Calculated properties

MgLa2SiSe6 (R-3); SevenNet-0 (machine-learned potential); elastic stiffness coefficient c11 69.65 GPa; elastic stiffness coefficient c12 49.16 GPa; elastic stiffness coefficient c13 21.92 GPa; elastic stiffness coefficient c33 21.63 GPa; elastic stiffness coefficient c44 4.57 GPa
Cu5Ni2 (R-3m, no. 166); PET-OMat-S (machine-learned potential); atomic volume 11.5 Å³ per atom
C6H14N2 (P21/c), +1.5% biaxial strain in the (001) plane; rVV10; orientationally averaged effective hole mass (harmonic average) 2.119 m0; energy relative to the unstrained structure 0.175 meV/atom; average in-plane stress (tensile positive) 0.242 GPa
ordered Si0.5Ge0.5C (P3m1, no. 156); r²SCAN; calculated E_g 2.07 eV
Sm4SbSe3 (I4/mmm, no. 139), -2% biaxial strain in the (001) plane; HSE06 (remark: doubtful: the cells may be in different spin or electronic states, so their differences needn't come from the stated change); density of states within about 0.2 eV of the Fermi energy 0.813 states/eV per atom; spin polarization around the Fermi energy 99.90 %; maximum site-projected spin moment 5.747 Bohr magnetons
Ga3InTe2Se2 (Cm, no. 8), -1% uniaxial strain along [010]; rev-vdW-DF2 (remark: doubtful: the gap is so narrow that the bands may be crossed or inverted); calculated E_g (direct) 0.201 eV
ZrWGe (P4/nmm); mBEEF; E_form -0.48 eV/atom
Al2NiRu (P4/mmm, no. 123); HSE12; calculated E_g 0.00 eV